CsAuCdTe2 (Cmme)
functional: HSE06
lowest ω_opt(Γ) (< 0 if imaginary): 24.53 cm⁻¹

c-ZrO₂
functional: SCAN
computed band gap: 3.87 eV
experiment: band gap 5.7 eV (cubic)

K₂LiSb (R3m, rhombohedral)
functional: PET-MAD-S 1.6 (machine-learned potential)
polycrystalline shear modulus in the Voigt-Reuss-Hill approximation: 11.59 GPa
E_Hill: 27.04 GPa
elastic constant C11: 35.79 GPa
elastic constant C12: 9.31 GPa
elastic constant C13: 4.39 GPa
elastic constant C33: 20.28 GPa

HfTiPtSe₆ (P3m1, trigonal)
functional: BEEF-vdW
ΔH_f: -0.91 eV atom⁻¹

LiCaP (P-6m2)
functional: PET-OMat-S (machine-learned potential)
remark: without LO-TO splitting
ω_max(Γ): 474 cm⁻¹

GaAl₂NAs₂ (Imm2, orthorhombic)
functional: r2SCAN
theoretical density: 4.386 g/cm³
average nearest-neighbor distance ⟨d_NN⟩: 2.103 Å
a: 3.750 Å
unit cell dimension b: 11.24 Å
lattice constant c: 5.165 Å
⟨d_NN⟩ (N site, 4-fold coordination): 2.017 Å

CaRh₂O₆ (P3̄1m, trigonal)
functional: MACE-MPA-0 (machine-learned potential)
polycrystalline shear modulus in the Voigt-Reuss-Hill approximation: 37.17 GPa
E_Hill: 98.36 GPa
elastic constant C11: 197.7 GPa
elastic constant C12: 91.20 GPa
elastic constant C13: 68.57 GPa
elastic constant C33: 83.63 GPa

TaAu5 (C2/m), -1.5% biaxial strain in the (001) plane
functional: CHGNet 0.3.0 (machine-learned potential)
remark: doubtful: it relaxed to a cell whose proportions differ from the given one's by over 8%
V/N: 18.0 Å3/atom

trigonal silver dicyanamide (AgC₂N₃), +2% uniaxial strain along [1-100]
functional: r2SCAN
remark: without LO-TO splitting
ω_max(Γ): 2389 cm⁻¹

BaNbNO₂ (P4mm, tetragonal)
functional: r2SCAN
ΔH_f: -2.58 eV atom⁻¹

ordered Rb₀.₈K₀.₂H (R3̄m, rhombohedral)
functional: PBEsol
lowest ω_opt(Γ) (< 0 if imaginary): 33.88 cm⁻¹
mean electronic dielectric constant ε_∞: 2.943
n_∞ (orientational average): 1.716
optical birefringence (extraordinary minus ordinary): 0.001

Sr₂PdAl (R3m, rhombohedral)
functional: PBEsol
bulk modulus K: 24 GPa

Ca₂NiPtN (P4/mmm, tetragonal)
functional: PBEsol
theoretical density: 6.840 g/cm³
average nearest-neighbor distance ⟨d_NN⟩: 2.285 Å
a: 4.918 Å
lattice constant c: 3.492 Å
⟨d_NN⟩ (Ni site, 2-fold coordination): 1.746 Å

LiCdInSe3 (Cm), -1.2% biaxial strain in the (001) plane
functional: PBEsol
lowest ω_opt(Γ) (< 0 if imaginary): 41.97 cm⁻¹

Cs₂Cd₂SPo₂ (C2/m, monoclinic), +3% uniaxial strain along [001]
functional: LDA
V/N: 37.2 Å3/atom

MgAgInGa (Cm, monoclinic)
functional: LDA
V/N: 20.2 Å3/atom